DFT results

AlIn₄Sb₄As (space group #119) by r²SCAN (remark: doubtful: the gap is so narrow that the bands may be inverted) -> electron effective mass 0.02 electron masses
BiSn₄Ga₂As (space group #39), +3.6% biaxial strain parallel to (001) by r²SCAN -> lattice constant a 9.277 Å, lattice constant b 9.225 Å, lattice constant c 12.18 Å, density 5.725 g/cm³, mean distance to the nearest neighbour 2.725 Å, shortest distance from Ga to its first shell of neighbours 2.662 Å
CoPrC₂ (space group #9) by rMS-RPBEl -> density of states within about 0.2 eV of the Fermi level 0.723 states/eV per atom, spin polarisation near the Fermi level 78.33 %, largest spin moment on one atom 1.909 μB
Pt2RhCoAl4 (space group Cmmm) by BLYP -> density of states within about 0.2 eV of the Fermi level 0.331 states/eV per atom
ScLiSeTe (space group #160) by HSE (remark: doubtful) -> hole mass (harmonic mean over directions) 0.856 m_e
Ba2PbAsBi (space group Cmc21), on the lattice of Ba2HgAsBi by HSE -> computed band gap 0.2 eV
K2MnFCl4 (space group P4/mmm) by OFR2 -> magnetic moment 0.5 μB per atom
TlNaAs (space group #12) by LDA -> computed band gap 0.0 eV
1T-ZrTe2 (space group P-3m1), +1.6% uniaxial strain along [1-100] by rev-vdW-DF2 -> volume 30 Å³ per atom
Al₃Co₆Y₂B (space group #187), -3% axial strain along [0001] at fixed cross-section by GGA-PBEsol -> density of states within about 0.4 eV of the Fermi level 0.936 states/eV per atom, largest spin moment on one atom 0.000 μB, uniaxial stress, positive in tension -7.669 GPa
AgAu₆Ti (space group #12) by SevenNet-l3i5 (machine-learned potential) (remark: without LO-TO splitting) -> highest zone-center phonon 175 cm⁻¹
Mg₃CdSe₂Te₂ (space group #160) by GGA-PBEsol -> electron effective mass 0.14 electron masses